r²SCAN+rVV10 gives a Si atom (bonded to O and 3 C) of intact adsorbed SiMe3(OH) on bare RuAl(110) surface (coverage 1.00 per nm²) a bond distance R(Si–O) of 1.69 Å, a bond distance R(Si–C) of 1.86 Å and a vertical distance above the highest heavy atom of the adsorbate-free surface of 3.6 Å.

r²SCAN+rVV10 predicts that La-doped m-ZrO₂ (P21/c, 12.5% cation substitution, charge-compensating vacancies at 3.12% of O sites, dopants sequentially filling neighboring cation planes normal to the polar-phase b axis) (stress-free, Zr28La4O62 cell) has an effective coordination of La atoms of 6.2, a mean bond distance of La to its bonded neighbours of 2.387 Å, an effective coordination of Zr atoms of 6.5, a mean bond distance of Zr to its bonded neighbours of 2.139 Å, an effective coordination of O atoms of 3.3 and a mean bond distance of O to its bonded neighbours of 2.153 Å.

harmonic transition-state theory on optB88-vdW//rev-vdW-DF2 predicts that the reaction Ti(N(CH3)2)2N* → Ti(N(CH3)2)N* + N(CH3)2* on N/Ti-terminated TiN(100) (remark: the same calculation in rev-vdW-DF2 missed its lab check on barriers) has a log10 of the forward rate constant in s⁻¹ at 200 °C of -6.7, a log10 of the forward rate constant in s⁻¹ at 300 °C of -3.2, a log10 of the forward rate constant in s⁻¹ at 400 °C of -0.8 and a log10 of the reverse rate coefficient in s⁻¹ per surface site at 300 °C, for unit coverages of the reacting species of 9.1.

PBEsol ΔSCF on r²SCAN+rVV10 geometries predicts that a Si atom (in SiH3; bonded to 3 H, and to 2 O of the surface) of reacted SiH3Cl (split into SiH3 (on Hf and O) and Cl (on Hf)) on monoclinic HfO₂(1̄11) hydroxylated to 2.3 bridged and 2.3 terminal OH groups/nm² (coverage 0.76 per nm²) (remark: not checked against measurements; other products may be lower) has a Si 2p3/2 XPS chemical shift vs. the Si atom bonded to 3 H and Cl in the free SiH₃Cl molecule of -1.52 eV.

HSE06 predicts that an O vacancy (charge +1; the missing O was bonded to 3 Ga; nearest metals Ga at 1.6 Å, Ga at 1.9 Å, Ga at 2.4 Å, Zn at 3.5 Å and Zn at 3.7 Å) in amorphous Ga-Zn oxide (Ga:Zn = 1:2) (remark: not checked against measurements; a learned potential made the glass) has a relative energy referenced to the average of the two adjacent charge states (if positive, not stable at any Fermi level) of 1.51 eV.

r2SCAN predicts that silicon-doped tetragonal-phase Hf₀.₅Zr₀.₅O₂ (P42/nmc), doping level 6.25% of cation sites (stress-free, one quasi-random Hf15Zr15Si2O64 cell) (remark: the same calculation in r2SCAN+rVV10 missed its lab check; the tetragonal cell is distorted, and is tetragonal only on average; the cell is held, and may deform if free; functionals disagree widely) has an orientationally averaged static dielectric constant, clamped cell of 51.8, a lowest principal static dielectric constant at constant strain of 19.9, a middle eigenvalue of the static dielectric tensor at fixed strain of 49.2 and a highest principal static relative permittivity at constant strain of 86.2.

ωB97M-V//ωB97X-D3(BJ) gives the gas-phase dissociation InMe2(OSiH3) → InMe(OSiH3) + CH3 (remark: not checked against measurements) a bond dissociation energy (BDE) at 0 K of 2.68 eV.

r²SCAN+rVV10 on rescaled rev-vdW-DF2 geometries predicts that Sb in place of one Ni atom in the top plane of the Ni-terminated δ-Ni2Si(100) surface (axes b < a < c) (remark: the same calculation in rev-vdW-DF2 missed its lab check on pure metals; the clean slab may be magnetic) has an E_sub (Sb from SbH₃(g) − 3/2 H₂(g), Ni to FM bulk Ni) of -1.93 eV.

RPBE//rev-vdW-DF2 predicts that adsorbed PH₂ on Ni/Si-terminated NiSi(111) (remark: the same calculation in rev-vdW-DF2 missed its lab check) has an energy of formation from PH₃(g) and H₂(g) of -0.65 eV.

HSE06 gives Al on Hf's site next to F on O's site in HfZrO4 [Pc] (an ordered alloy, in its lowest form at each charge) (remark: not checked against measurements) an E_f(strained) − E_f(unstrained) for q = -2 at E_F = E_VBM, hydrostatic ΔV/V_0 = -1.5% of 60 meV, an E_f(strained) − E_f(unstrained) for q = -2 at E_F = E_VBM, hydrostatic ΔV/V_0 = +1.5% of -70 meV, an E_form(ε_biax = -2%) − E_form(ε_biax = 0), (001) plane, q = -2, E_F = E_V of -166 meV, an E_form(ε_biax = +2%) − E_form(ε_biax = 0), (001) plane, q = -2, E_F = E_V of -76 meV, a strain-induced shift in formation energy for charge state q = -2 with E_F at the valence band maximum, uniaxial stress along [100], ε = -1% of -30 meV and a strain-induced shift in formation energy for charge state q = -2 with E_F at the valence band maximum, uniaxial stress along [100], ε = +1% of 7 meV.

r²SCAN on PBEsol geometries predicts that randomly placed Pt atoms on Si sites in PtSi [Pnma] (3.0 per 100 lattice sites, or 6% of the Si sites) (remark: the perfect host distorts too) has an estimated relative weight of Si states in the Fermi-level PDOS of 19 % and an estimated relative weight of Pt states in the Fermi-level PDOS of 81 %.

harmonic transition-state theory on r²SCAN+rVV10//rev-vdW-DF2 predicts that the reaction Mo((CH3)3CN)(N(CH3)2)* → Mo((CH3)3CN)* + N(CH3)2* on Mo(321) (remark: the same calculation in rev-vdW-DF2 missed its lab check on barriers; a ligand is bound by another atom than usual) has a log10 of the forward rate constant in s⁻¹ at 200 °C of 4.1, a log10 of the forward rate constant in s⁻¹ at 300 °C of 5.8 and a log10 of the forward rate constant in s⁻¹ at 400 °C of 7.0.

PBE0-D3(BJ)//ωB97X-D3(BJ) gives gaseous HNEt2 (name: diethylamine) a vertical ionization potential of 8.52 eV and an ionization energy (adiabatic) of 7.77 eV.

r2SCAN gives an O atom (bonded to 3 In; 2.88 Å from the defect) at an O vacancy (charge +2; the missing O was bonded to 2 In and 1 Zn; nearest metals In at 1.9 Å, Zn at 2.0 Å, In at 2.2 Å, In at 3.0 Å and In at 3.2 Å) in amorphous In-Zn oxide (In:Zn = 5:1) (remark: such values missed their lab check; a learned potential made the glass; the structure isn't a minimum in HSE06) a ¹⁷O quadrupolar coupling constant C_Q of 4.78 MHz and an EFG tensor asymmetry of 0.35.

LAK on r²SCAN geometries gives a Ga atom (bonded to 4 O at 1.83 to 1.87 Å) in am-InGaZnO₄ (defect-free, quenched sample 2) (remark: such values missed their lab check; a learned potential made the glass) a ⁷¹Ga C_Q of -15.5 MHz.

ωB97X-D3(BJ) gives gaseous CHFClBr⁻ (doublet, in loosely held pieces, anion of: bromochlorofluoromethane) a net atomic charge of carbon in the Hirshfeld scheme of -0.03 e, a net atomic charge of hydrogen in the Hirshfeld scheme of 0.04 e, a net atomic charge of fluorine in the Hirshfeld scheme of -0.10 e, a net atomic charge of chlorine in the Hirshfeld scheme of -0.08 e, a net atomic charge of bromine in the Hirshfeld scheme of -0.83 e and a Hirshfeld spin population ρ_spin(C) of 0.69.